{"compound": "(111)-oriented NbV5C3 surface", "space_group": "C2/m, monoclinic", "method": "DFT (r2SCAN)", "work function [eV]": 4.25}
{"compound": "Mg16Zn16Te31S", "space_group": "Cmm2", "method": "HSEsol", "ρ [g/cm³]": 4.65, "signed distance to the hull of all other phases (positive above) [meV per atom]": 28}
{"compound": "RbSnSb", "space_group": "P63mc", "method": "hybrid DFT (HSE06)", "theoretical energy gap [eV]": 0.67}
{"compound": "CsTi2ZnSb5", "space_group": "Cmmm", "method": "r²SCAN+rVV10", "bulk modulus B [GPa]": 30}